DFT results

According to DFT (PBEsol), N₈Si₆Sr [#44] (-4.5% axial strain along [001] at fixed cross-section) has a m_e* of 1.82 m_0.

At the DFT (PBE) level, Nb₂Pd₃S₈ [#55] shows an E_f of -0.73 eV/atom.

According to rev-vdW-DF2, BaVO2S [Pmm2] has a net magnetization of 0.16 μB per atom.

At the SevenNet-0 (machine-learned potential) level, ordered Mg₀.₂₅Zn₀.₇₅O [#156] ([0001] axis strained uniaxially by -1%) shows an E(ε) − E(0) of 0.523 meV per atom and a uniaxial stress (tension positive) of -1.333 GPa.